First-principles data

Within PBEsol, the band of the O-H stretch of weakly hydrogen-bonded OH bonded to Si (the higher in wavenumber of 2 such; 2 modes per cell) at the reacting site before the step O-H* + SiMe3(NMe2) → O-SiMe3* + HNMe2 on α-cristobalite SiO2(101) with 4.9 single silanols per nm² (1.6 nm² cell) (remark: not checked against measurements; rough, from few k-points) is found to have an IR band intensity per simulation cell (sum over both field directions parallel to the surface) of 790 km/mol.